Computed values

Q: What does HSE12 give for W1 Zr8 [#139] ((001) biaxial strain, ε = +1%)?
A: The calculated E_gap is 0.00 eV.

Task: estimate the GW (G0W0@HSE06) result for B1 Ga1 P2 [#115] (at the lattice parameters of GaBAs2).
Answer: calculated E_gap 1.86 eV

Task: estimate the hybrid DFT (HSE06) result for an atomically thin sheet of Cr1 S2 (remark: not the ground state).
Answer: calculated E_gap 0.00 eV

Task: estimate the v2-sregTM result for Co1 Ru2 Sb1 [#225] ((111) biaxial strain, ε = +1%).
Answer: calculated E_gap 0.00 eV

Q: What does r2SCAN-L give for TiCoPtAl [F-43m]?
A: The calculated E_gap is 0.00 eV.

Q: What does hybrid DFT (HSE06) give for Ag7AuGa2Sb [Cm]?
A: The calculated E_gap is 0.00 eV.

Task: estimate the DFT (r2SCAN) result for Hg1 In1 La1 S3 [#63].
Answer: calculated E_gap 0.97 eV

Task: estimate the hybrid DFT (HSE06) result for Hf3 N6 V1 Zr2 [#156] ((0001) biaxial strain, ε = +1%).
Answer: calculated E_gap 0.00 eV

Q: What does HSEsol give for As2 Cu1 Lu1 Mg1 [#156]?
A: The calculated E_gap is 0.83 eV.

Task: estimate the hybrid DFT (HSE06) result for Sr4Hf3O10 [I4/mmm].
Answer: calculated E_gap 5.24 eV

Task: estimate the HSE06+D3 result for C3H12GaN [#160] (at a pressure of 6 GPa).
Answer: calculated E_gap 6.61 eV

Q: What does hybrid DFT (HSE06) give for CdHg3Zn3Te7 [R3m]?
A: The calculated E_gap is 0.76 eV.

Q: What does DFT-PBEsol give for Li2CN2 [I4/mmm] (+1% biaxial strain in the (001) plane)?
A: The calculated E_gap is 3.62 eV.

Task: estimate the AM05 result for Nb2Mo2AgCu3 [P4mm].
Answer: calculated E_gap 0.00 eV

Task: estimate the hybrid DFT (HSE06) result for Cl1 N1 U1 [#129] (uniaxial [001] strain of +3%, laterally clamped) (remark: doubtful).
Answer: calculated E_gap 0.68 eV

Task: estimate the DFT-PBEsol result for NaPdAu3C6N6 [P312] (at 4 GPa).
Answer: calculated E_gap 0.00 eV

Q: What does HSE12s give for Se1 Sn2 Te5 Zr1 [#156]?
A: The calculated E_gap is 0.00 eV.

Task: estimate the LDA+SOC result for Fe2 Si1 [#164] (uniaxial [0001] strain of +1.6%, laterally clamped).
Answer: calculated E_gap 0.00 eV

Experiment gives V3Si (Pm-3n) a band gap of 0 eV (a metal, no gap).
Q: What does DFT (r2SCAN) give for cubic V3Si?
A: The calculated E_gap is 0.00 eV.

Task: estimate the MGGAC result for Au2 In3 P2 Sb3 [#12].
Answer: calculated E_gap 0.00 eV

Q: What does rVV10 give for C6Br4O6Ru2 [C2/m] (at 2 GPa)?
A: The calculated E_gap is 2.02 eV.

Q: What does hybrid DFT (HSE06) give for Br2 Cl4 Te1 Tl2 [#139] (at the lattice parameters of Cs2TeCl4Br2)?
A: The calculated E_gap is 3.08 eV.

Task: estimate the DFT-PBEsol result for ordered In0.5Al0.5BP2 [#156] ((0001) biaxial strain, ε = -4.5%).
Answer: calculated E_gap 0.00 eV

Task: estimate the hybrid DFT (HSE06) result for Po1 Se3 [#229] ((001) biaxial strain, ε = +0.75%).
Answer: calculated E_gap 0.00 eV